Computed values

Task: estimate the GGA-PBEsol result for Be-doped rock-salt MgO (4 Be replacing Mg in 16 formula units) (one quasirandom P1 structure, (001) film strained to match the NbN lattice in plane) (remark: not checked against measurements; the rock-salt cell is far from its ideal form).
Answer: average in-plane normal stress (positive in tension) -0.6 GPa